First-principles data

O vacancy with added 2 H near the interface of SiO2 on Si(001) (model 3), in the amorphous SiO2, 0.4 Å away from interface 1 by DFT-r2SCAN (remark: one site in one model; this method missed its lab check) -> Si-H bond length, charge state 0 1.470 Å, harmonic Si-H stretch wavenumber, charge state 0 2318 cm⁻¹, anharmonic Si–H stretching frequency, charge state 0 2262 cm⁻¹, Si-D stretch frequency in the harmonic approximation, charge state 0 1668 cm⁻¹, anharmonic Si-D LVM wavenumber, q = 0 1639 cm⁻¹